crystal	space group	case	theory	remark	E_vac − E_VBM [eV]
monoclinic In5As2Sb3	Cm	(010) slab, film 4.5 angstroms in thickness	r2SCAN	-	5.13
tetragonal Zn3Se2Te	I-4m2	(100) slab, film 4.1 angstroms in thickness	HSE06	-	5.97
monoclinic In5P4Sb	Cm	(010) slab, film 6.4 angstroms in thickness	PBEsol	-	5.07
rhombohedral CdZn4Se2Te3	R3m	(11-20) slab, film 6.3 angstroms in thickness	r2SCAN	-	5.66
trigonal AsP	P3m1	atomically thin sheet, 4-layer stack	v2-sregTM	doubtful: the smearing may have much effect on the result	5.49
monoclinic InGa2As3	C2	(100) slab, film 18.4 angstroms in thickness	r²SCAN+D3(BJ)-ATM	-	5.06
ScBN2	P3m1	(11-20) surface, 6.1 Å film	HSE06	-	3.21
orthorhombic Bi2S2Se	Immm	(010) slab, film 5.5 angstroms in thickness	N12-SX	-	5.63
monoclinic Tl4ZrSe4	C2/m	atomically thin sheet, 1-layer	r²SCAN+rVV10	-	4.81
triclinic Pb2CdS2Se	P1	(010) slab, film 8.4 angstroms in thickness	r²SCAN+rVV10	-	4.92
monoclinic Ga3P2As	Cc	(010) slab, film 17.5 angstroms in thickness	PBEsol	-	5.13
MgPbSSe	P-6m2	(11-20) surface, 3.9 Å film	PBEsol	-	5.42
monoclinic Na2TlAs	P21/m	(010) slab, film 11.3 angstroms in thickness	LDA	-	3.37
monoclinic Ag2ZnIn2S5	Cm	(010) slab, film 6.0 angstroms in thickness	r2SCAN	-	5.04
MgZnSe2	Pmn21	(100) surface, 6.1 Å film	HLE17	-	7.20
trigonal MgHgBeS3	P3m1	(11-20) slab, film 7.7 angstroms in thickness	HSE06@PBE	-	6.45
orthorhombic MgCdSSe	Pmc21	(010) slab, film 7.2 angstroms in thickness	PBEsol	-	6.13
monoclinic Hf3PtS8	P2/m	atomically thin sheet, 2-layer stack	r2SCAN	-	6.52
Zn5SSe3Te	R3m	(11-20) surface, 6.0 Å film	HSE06	-	6.17
monoclinic Cd4S3Se	C2/m	(010) slab, film 7.7 angstroms in thickness	r2SCAN	-	5.35
orthorhombic Ca2SnSe4	Pbam	(010) slab, film 11.7 angstroms in thickness	HSEsol	-	5.65
FrK2H3	P-3m1	(11-20) surface, 6.2 Å film	PBEsol	-	3.14
trigonal uranium sesquinitride	P-3m1	(0001) slab, film 5.7 angstroms in thickness	HSE06	doubtful	4.55
triclinic PtTeCl2	P-1	atomically thin sheet, 4-layer stack	vdW-DF-cx	-	6.82
trigonal Ce2N2Se	P-3m1	(11-20) slab, film 7.8 angstroms in thickness	HSE12	-	4.96
tetragonal KGaPo2	I4/mcm	(101) slab, film 5.5 angstroms in thickness	r2SCAN	-	4.44
trigonal Pd2TeSe6	P-31m	(11-20) slab, film 13.4 angstroms in thickness	optPBE-vdW	-	5.18
orthorhombic lanthanum tantalate	-	(110) slab, film 11.4 angstroms in thickness	N12-SX	-	6.61
monoclinic AuCuSeS3	P21/m	(001) slab, film 22.9 angstroms in thickness	HSE06	-	5.64
tetragonal K2MgGeSe4	I-42m	(100) slab, film 11.9 angstroms in thickness	PBEsol	-	5.79
trigonal Ga3AlPAs3	P3m1	(11-20) slab, film 9.9 angstroms in thickness	LDA	-	5.47
CsHSe	R3m	(11-20) surface, 8.4 Å film	r2SCAN	-	4.49